DFT results

| crystal | case | functional | remark | result |
|---|---|---|---|---|
| adsorbate-free Mo(110) | surface Mo atom (bonded to 2 H and 10 Mo; level with the adsorbate-free surface's top heavy atom) beside reacted SiH3 (split into SiH (on Mo) and 2 × H (on Mo)), coverage = 0.89/nm2 | RPBE ΔSCF on r²SCAN+rVV10 geometries | its lab check passed, but had no case like this; other products may be lower | core-level Mo 3d5/2 binding energy (from the Fermi level, calibrated to one measured line) 227.81 eV; core-level Mo 3d5/2 binding-energy shift (relative to the substrate's own line) -0.09 eV |
| adsorbate-free Al(111) | Mo atom (bonded to 6 F) of intact adsorbed MoF6, coverage = 0.91/nm2 | r²SCAN ΔSCF on r²SCAN+rVV10 geometries | its lab check passed, but had no case like this; its calibration, in a metal, may not carry over; at best metastable, as a reacted form is lower; about the mean of a spin-split line; less sure for a transition metal in a compound | core-level Mo 3d5/2 binding energy (from the Fermi level, calibrated to one measured line) 229.25 eV |